Simulation summary

PBEsol+SOC gives Co₄Pt₂Ni₂Al₃Si (Fmm2) (remark: doubtful) a magnetization M of 0.14 μB/atom.